- Zn2OSe (space group I-42d, no. 122): r2SCAN meta-GGA bulk modulus 98 GPa
- ZnB2O4 (space group I-4): r2SCAN meta-GGA bulk modulus 201 GPa
- Fe8OsAl6Si9 (space group P-1): r2SCAN meta-GGA bulk modulus 188 GPa
- AgP2 (space group P2_1/c, no. 14): r2SCAN+rVV10 bulk modulus 78 GPa
- KCaWReO8 (space group I-4, no. 82): r2SCAN meta-GGA bulk modulus 48 GPa
- Tb4Ga2O9 (space group P2_1/c, no. 14): r2SCAN meta-GGA bulk modulus 137 GPa
- MgCd5As4 (space group Pbca, no. 61): r2SCAN+rVV10 bulk modulus 55 GPa
- LaOs2B2 (space group Fddd): r2SCAN meta-GGA bulk modulus 198 GPa